First-principles data

compound	space group	functional	remark	current spin polarization along the optimal direction [%]	maximum altermagnetic splitting ΔE_max [eV]	average altermagnetic (AM) splitting of opposite-spin bands [eV]
AlV2O4	Imma, No. 74	r2SCAN+U	not an altermagnet	0.00	0.00	0.000